Simulation summary

Al2 C1 S1(210) slab [Pna2$_{1}$] / r2SCAN meta-GGA / ionization energy 4.57 eV
Ca1 O1(10-10) slab [P6$_{3}$/mmc] / r2SCAN meta-GGA / ionization energy 2.30 eV
Cs2 I4 Pd1(111) slab [P4/mmm] / r2SCAN+rVV10 / ionization energy 5.66 eV
B2AsP [P-4m2], (114) surface / r2SCAN meta-GGA / ionization energy 5.54 eV
O3 W1(11-20) slab [P6$_{3}$] / r2SCAN meta-GGA / ionization energy 8.46 eV
Li3BiZn2O6 [Fddd], (011) surface / r2SCAN+rVV10 / ionization energy 6.44 eV
Ca1 Li2 N6 Na2 Si2 Sr2(010) slab [Cm] / r2SCAN meta-GGA / ionization energy 2.18 eV
La2 O9 W2(010) slab [Pbcn] / r2SCAN meta-GGA / ionization energy 7.02 eV
Mg9In14GeS32 [Cmm2], (110) surface / r2SCAN meta-GGA / ionization energy 6.11 eV
As1 B3 P2(010) slab [Cc] / r2SCAN+rVV10 / ionization energy 5.59 eV
Ca3 O16 Sc8 Th1(101) slab [P2$_{1}$] / r2SCAN meta-GGA / ionization energy 3.04 eV
Gd1 H1 S1(11-22) slab [P-6m2] / r2SCAN meta-GGA / ionization energy 5.09 eV